First-principles data

Formula & Space group & Case & Functional & Result \\
\hline
lithium gallium diselenide (LiGaSe$_{2}$) & - & slab cut parallel to the (11$\bar{2}$0) plane, about 8 Å thick (on the ordered crystal's own axes) & PBEsol & ionization potential 5.77 eV \\
ordered Sn$_{0.5}$Si$_{0.5}$O$_{2}$ & C222$_{1}$ & - & MACE-MPA-0+D3(BJ) (machine-learned potential) & shear modulus (Hill average) 13.53 GPa; Young's modulus (Hill average) 27.43 GPa; Poisson's ratio (Hill average) 0.014; longitudinal speed of sound in a polycrystal 2.739 km/s; transverse speed of sound in a polycrystal 1.923 km/s; elastic Debye temperature 246.9 K \\